Computed values

## Pd₆GeSi₂ [No. 174], P = 9 GPa
r²SCAN results
average DOS within approximately ±0.2 eV of the Fermi level: 0.211 states/eV per atom

## Hg2AsI [R3m]
r²SCAN+D3(BJ) results
average DOS within approximately ±0.2 eV of the Fermi level: 0.061 states/eV per atom

## TiC (titanium carbide) [No. 186]
RPBE results
average DOS within approximately ±0.2 eV of the Fermi level: 0.123 states/eV per atom

## cubic SrTiO₃ [No. 221], -4.5% biaxial strain parallel to (111), zero out-of-plane strain
GGA-PBE results
orientationally averaged effective hole mass (harmonic average): 1.095 m_0
ΔE vs. the undeformed cell: 71.99 meV atom⁻¹
avg. in-plane stress (+ = tension): -23.10 GPa